According to HSE12+SOC, CdIn4Sb4Se (R3m) has a calculated band gap of 0.22 eV.